Crystal; Case; Functional; Remark; Result
polar Pca2₁ Hf₀.₅Zr₀.₅O₂ containing La on 6.25% of cation sites together with compensating O-site vacancies on 1.56% of O sites; at zero stress, one Hf₁₅Zr₁₅La₂O₆₃ SQS realization, spatially uniform switching, roles of polar and spacer layers exchanged; LDA; not checked against measurements; "barrier height for polarization switching 46.5 meV per formula unit; E_reversed − E_initial (dopants fixed in place) 29.5 meV per formula unit; P_s = ΔP/2 along the c axis 49.1 μC cm⁻²"
reaction Ru(Me-amd)2(CO)2* + O* → Ru(CH3NC(CH3)NCH2)(Me-amd)(CO)2* + OH* on Ru(0001); Me-amd: N,N'-dimethylacetamidinate; RPBE//rev-vdW-DF2; this method puts whole depositions too far uphill; ΔE_rxn (species adsorbed separately) -0.36 eV
an adlayer of N(CH3)2 on Al-terminated γ-TiAl(110); 1.37 nm² cell; rev-vdW-DF2; "not checked against measurements; the surface itself rearranges"; integral formation energy per adsorbate at 6.6 nm⁻² coverage, vs. CH₄(g), NH₃(g) and H₂(g) 1.76 eV
bare β-Si3N4(0001); O atom (bonded to 2 Si of the surface) of reacted O3 (split into O (on Si) and O2 (on N and Si)), coverage 0.67 per nm²; HSE06 ΔSCF on r2SCAN+rVV10 geometries; "not checked against measurements; the surface is metastable, as it has a lower form; other products may be lower"; O 1s binding energy shift relative to O bonded to O in gas-phase O₃ -4.50 eV
half-Heusler SnInLi; after r2SCAN structural relaxation; PBEsol + Boltzmann transport with a constant mean free path; not checked against measurements; "[ρ(B) − ρ(0)]/ρ(0) (orbital, B ⊥ J, mean of three axes, Bλ = 100 T nm) 4.9 %; [ρ(B) − ρ(0)]/ρ(0) (orbital, B ⊥ J, mean of three axes, Bλ = 1000 T nm) 200 %; orbital magnetoresistance with field parallel to current (average of three axes, B times mean free path = 100 T nm) 4.3 %; orbital magnetoresistance with field parallel to current (average of three axes, B times mean free path = 1000 T nm) 110 %"
amorphous indium gallium zinc oxide with an atomic ratio of In:Ga:Zn = 1:3:6; "O atom (bonded to 2 In and 2 Zn; 3.94 Å from the defect) at an O vacancy (charge 0; the missing O was bonded to 1 In and 2 Zn; nearest metals Zn at 1.6 Å, Zn at 1.7 Å, In at 1.9 Å, Zn at 3.0 Å and Zn at 3.0 Å)"; HSE06 on r2SCAN geometries; "such values missed their lab check; a learned potential made the glass"; oxygen-17 quadrupolar coupling C_Q 2.40 MHz
bare Mo(110); diethylzinc adsorbed, 1.12 nm² cell, gas at 10 Pa; transition-state theory on r2SCAN+rVV10; -; log10 of the equilibrium fractional coverage by the intact molecule at 250 °C, ignoring reactions 0.0
gas-phase dissociative ionization e⁻ + SiH2(NMe2) → SiH2⁺ + NMe2 + 2 e⁻; -; CCSD(T)//ωB97X-D3(BJ); not checked against measurements; E_th (thermochemical, 0 K) 12.08 eV